Calculated properties

We ran r2SCAN meta-GGA on NiPt5Cu4Ga2 in C2/m (at 4 GPa) and found that its longest distance from Ni to its first shell of neighbours is 2.697 Å and its change in volume is -1.824 %.